{"formula": "splitting of W(CO)4* into co-products W(CO)3* and CO* on the (110) face of tungsten", "xc": "harmonic transition-state theory on RPBE//rev-vdW-DF2", "base-10 logarithm of the per-site reverse rate constant in s⁻¹ at 300 °C and unit coverages": 6.4}
{"formula": "the reaction SiI2N(CH3)2* → N(CH3)2* + SiI2* on Si/Ti-terminated C54-TiSi2(131) (axes a < b < c)", "xc": "harmonic transition-state theory on RPBE//rev-vdW-DF2", "remark": "further bonds break past the saddle", "base-10 logarithm of the per-site reverse rate constant in s⁻¹ at 300 °C and unit coverages": 6.6}
{"formula": "the reaction I2* → 2 I* on Al-terminated Ni2Al3(10-11)", "xc": "harmonic transition-state theory on rev-vdW-DF2", "remark": "this method missed its lab check on barriers; no saddle, as the path falls straight to the products; a reactant or product has no intact minimum", "base-10 logarithm of the per-site reverse rate constant in s⁻¹ at 300 °C and unit coverages": -12.0}
{"formula": "step HCOOH* → HCO* + OH* on the (111) surface of rhodium precovered with 1.9 (Cp) per nm²", "case": "1.57 nm² surface supercell", "xc": "harmonic transition-state theory on r2SCAN+rVV10//rev-vdW-DF2", "remark": "the same calculation in rev-vdW-DF2 missed its lab check on clean surfaces' barriers; the slab's lower magnetic state isn't used", "base-10 logarithm of the per-site reverse rate constant in s⁻¹ at 300 °C and unit coverages": 7.9}
{"formula": "the reaction MoCl5* → MoCl4* + Cl* on Mo(321) precovered with 7.2 Cl per nm²", "case": "1.11 nm² cell", "xc": "harmonic transition-state theory on optB88-vdW//rev-vdW-DF2", "remark": "the same calculation in rev-vdW-DF2 missed its lab check on clean surfaces' barriers; the layer rearranges into a higher form than its reference, and a lower one may exist; an adsorbed state may be short-lived; it may split as it lands; the barrier may be too high, as the path starts above the reactants' lowest state; no saddle was found on the path", "base-10 logarithm of the per-site reverse rate constant in s⁻¹ at 300 °C and unit coverages": -6.6}
{"formula": "reaction HCOOH* → HCO* + OH* on Ru(0001) precovered with 1.3 dmbd per nm²", "case": "1.59 nm² cell, dmbd: 2,3-dimethylbutadiene", "xc": "harmonic transition-state theory on RPBE//rev-vdW-DF2", "remark": "an adsorbed state may be short-lived", "base-10 logarithm of the per-site reverse rate constant in s⁻¹ at 300 °C and unit coverages": 6.9}
{"formula": "reaction Co(iPr-amd)2* → Co(iPr-amd)* + iPr-amd* on Co/Si-terminated CoSi(100)", "case": "iPr-amd: N,N'-diisopropylacetamidinate", "xc": "harmonic transition-state theory on rev-vdW-DF2", "remark": "this method missed its lab check on barriers; close to its periodic image, so may depend on the cell's size; no saddle was found on the path", "base-10 logarithm of the per-site reverse rate constant in s⁻¹ at 300 °C and unit coverages": 4.7}
{"formula": "CH3C(CH)NC* → CH3CCH* + CN* on Ni/Si-terminated NiSi(111)", "xc": "harmonic transition-state theory on r2SCAN+rVV10//rev-vdW-DF2", "remark": "the same calculation in rev-vdW-DF2 missed its lab check on barriers", "base-10 logarithm of the per-site reverse rate constant in s⁻¹ at 300 °C and unit coverages": 0.4}
{"formula": "dissociation of TaF5* into TaF4* and F* on the Si-terminated TaSi2(10-12) surface precovered with 15.7 Si atoms/nm²", "case": "1.53 nm² surface supercell", "xc": "harmonic transition-state theory on rev-vdW-DF2", "remark": "this method missed its lab check on clean surfaces' barriers; the surface itself rearranges; the layer rearranges into a lower form than its reference; the layer has a lower arrangement that the search missed; the layer is metastable", "base-10 logarithm of the per-site reverse rate constant in s⁻¹ at 300 °C and unit coverages": 10.1}
{"formula": "reaction Ni(dmap)* → Ni* + dmap* on Al/Ni-terminated NiAl(110) precovered with 5.3 Al(CH3) per nm²", "case": "0.94 nm² cell, dmap: 1-dimethylamino-2-propoxide", "xc": "harmonic transition-state theory on rev-vdW-DF2", "remark": "this method missed its lab check on clean surfaces' barriers; an adsorbed state may be short-lived; the saddle has no imaginary mode on a rigid slab; a lower path may have been missed; DFT didn't follow the whole path", "base-10 logarithm of the per-site reverse rate constant in s⁻¹ at 300 °C and unit coverages": 1.8}
{"formula": "reaction Cu(CH3N(CH3)CH2C(CH3)O)(dmap)* → Cu(dmap)* + CH3N(CH3)CH2C(CH3)O* on Al/Cu-terminated θ-CuAl2(101)", "case": "dmap: 1-dimethylamino-2-propoxide", "xc": "harmonic transition-state theory on r2SCAN+rVV10//rev-vdW-DF2", "remark": "the same calculation in rev-vdW-DF2 missed its lab check on barriers", "base-10 logarithm of the per-site reverse rate constant in s⁻¹ at 300 °C and unit coverages": -4.8}